the (010) potassium ditungstate surface in P21/c (film thickness 13.7 Å) was studied in BEEF-vdW, where its electron affinity χ equals 3.14 eV.